{"formula": "MoOBr4", "sg": "P-1", "xc": "rev-vdW-DF2", "remark": "has imaginary modes", "V/N [A^3/atom]": 27}
{"formula": "zinc-blende ZnSe", "sg": "F-43m, no. 216", "case": "Ru_i", "xc": "r2SCAN with HSE06 band edges", "remark": "a lower state may be missing", "most positive thermodynamically stable charge state [e]": 2, "minimum stable charge q_min [e]": 0.00}
{"formula": "conversion of adsorbed Al(CH3)2Cl and adsorbed ScCl3 into adsorbed Al(CH3)2Cl2 and adsorbed ScCl2 on Al/Sc-terminated Al3Sc(111)", "xc": "harmonic transition-state theory on rev-vdW-DF2", "remark": "this method missed its lab check on barriers; only an estimate, as no saddle converged", "log10 of the site-normalized forward rate constant in s⁻¹ at unit coverages, 200 °C": 0.8, "log10 of the site-normalized forward rate constant in s⁻¹ at unit coverages, 300 °C": 2.9, "log10 of the site-normalized forward rate constant in s⁻¹ at unit coverages, 400 °C": 4.4, "log10 of the reverse reaction rate per site in s⁻¹ at unit coverages and 300 °C": 11.3}
{"formula": "the aqueous cleavage of the Ga-P bond of Ga(OH)2(H2O)-PH2 (a cluster model of GaP) by acid hydrolysis with H3O⁺", "case": "1 further explicit water, etchant at 1 mol/L, hydrolysis", "xc": "ωB97M-V/C-PCM//B3LYP-D4", "remark": "this method missed its lab check; in ωB97M-V/SMD it lies below a neighboring minimum, so is no barrier from that side; includes the metal's uptake of water; the metal may hold too few waters; with so few waters the separated reactants lie too high, so the etchant seems too reactive", "Gibbs energy of the Ga–P cleavage transition state (TS2) at 25 °C measured from the reactants at infinite separation [kJ/mol]": -16.0}
{"formula": "two-atom system of uncharged Pd and Xe in free space", "case": "pair potential normalized to the Coulomb repulsion of the bare nuclei, lowest electronic state obtained", "xc": "scalar-relativistic r2SCAN", "remark": "not checked against measurements", "screening function at r = 2.4 Å": -3.57e-05}
{"formula": "reaction Al(CH3CH(CH2)CH3)3* → Al(CH3CH(CH2)CH3)2* + CH3CH(CH2)CH3* on Al/Ni-terminated NiAl(110) precovered with 12.2 Al per nm²", "case": "in-plane cell area 1.64 nm²", "xc": "RPBE//rev-vdW-DF2", "saddle-point energy with respect to the gaseous reactant [eV]": 0.50, "change in transition-state energy from the clean surface, with both energies relative to the gas [eV]": -0.36}
{"formula": "atomic Br adlayer on N-terminated ε-TaN(10-11)", "case": "in-plane cell area 1.12 nm²", "xc": "r2SCAN+rVV10//rev-vdW-DF2", "remark": "not checked against measurements; the surface itself rearranges", "E_f per adsorbate at 8.9 nm⁻² (average, referenced to Br2(g)) [eV]": -2.14, "E_f per adsorbate at 10.7 nm⁻² (average, referenced to Br2(g)) [eV]": -1.73}
{"formula": "2H-phase WS2 (P63/mmc) with 2% V-for-W substitution (dopant concentration 3.7×10²⁰ cm⁻³)", "case": "layered crystal in bulk form, neutral dopant superlattice, r2SCAN+rVV10 cell parameters of the undoped host, SOC excluded", "xc": "TASK on r2SCAN+rVV10 geometries", "remark": "not checked against measurements", "VBM position above EF in the charged, jellium-compensated undoped cell with the same hole count [eV]": 0.279}